First-principles data

CoPdTi2 (1 1 0) (space group P4/mmm), 9.9 Å thick film by GGA-PBEsol => total magnetic moment per atom 0.02 μB/atom
Ca2RuZn6 (space group P-3m1), (0001) surface, 17.4 Å film by SG4 => density of states within about 0.2 eV of the Fermi energy 0.491 states/eV per atom
Mg2RhAl3 (space group P63/mmc), neutral Mg-on-Rh antisite, 36-atom cell by LDA => density of states within about 0.4 eV of the Fermi energy 0.358 states/eV per atom
MnN4PZn2 (space group Fmm2), germanium substitutional on phosphorus (Ge(P)), 1 in every 4 substituted by r²SCAN (remark: doubtful) => total spin moment m_s of the cell 0.441 μ_B, largest atomic spin magnetic moment 3.507 μ_B
Al2As2InN (11-20) (space group P3m1), 5.8 Å thick film by GGA-PBEsol => surface energy σ 0.80 J m⁻²
MoSeTe, P substituting for Te in a sheet, 1 in 12 by r²SCAN => calculated width of the largest electronic gap close to E_F 0.820 eV, calculated occupied-unoccupied gap 0.314 eV
NNi3 (space group P6322), sulfur substitutional on nitrogen (S(N)), S doping level: 16.7% by PBEsol+DMFT => largest long-lived d-shell local moment in the paramagnetic state 0.097 μ_B, maximum instantaneous local moment of a d shell 1.073 μ_B
La2NTe (space group Cccm) by BEEF-vdW => density of states within about 0.4 eV of the Fermi energy 0.547 states/eV per atom
AsBiScY (space group R3m) by GGA-PBEsol => volume per atom 24.8 Å^3/atom
FHSr (1 0 0) (space group P4/nmm), 14.3 Å thick film by MS0 => VBM depth below vacuum 4.24 eV
RbLi2SbSe4 (space group I-42m), neutral Kr interstitial, 64-atom cell by B3LYP+SOC => calculated width of the largest electronic gap close to E_F 2.603 eV, calculated occupied-unoccupied gap 2.603 eV
Mo2Si8TiW (space group P4/mmm) by r²SCAN => density of states within about 0.4 eV of the Fermi energy 0.208 states/eV per atom